Simulation summary

## titanium(I) fluoride [R-3m], at 1.5 GPa
HSE06+D3(BJ) results
minimum optical phonon frequency ω_min at the Γ point (imaginary modes negative): 174.9 cm-1

## ScNi4Cd intermetallic [F-43m], on the lattice of ScNi4Zn
r²SCAN results
theoretical energy band gap: 0.0 eV

## ordered AlP0.2As0.8 [I-4]
GGA-PBEsol results
ΔEf: -0.5 eV/atom

## Zn2N [Pnnm], on the lattice of Co2N
r²SCAN results
minimum optical phonon frequency ω_min at the Γ point (imaginary modes negative): -110.1 cm-1

## YPt2NiB [P4/mmm]
GAM results
density of states N(E) averaged over approximately EF ± 0.2 eV: 0.645 states/eV per atom

## Pt3Pd [I4/mmm]
r²SCAN+SOC results
density of states N(E) averaged over approximately EF ± 0.2 eV: 1.601 states/eV per atom
average Fermi velocity: 2.891 10⁵ m/s

## lithium lanthanum gallium oxide Li2LaGaO4 [I-42m]
r²SCAN+D3(BJ)-ATM results
orientationally averaged effective hole mass (harmonic average): 1.805 m0

## cadmium lead selenide Cd3PbSe4 [Pm-3m]
PET-OMat-S (machine-learned potential) results
bulk modulus B0: 53 GPa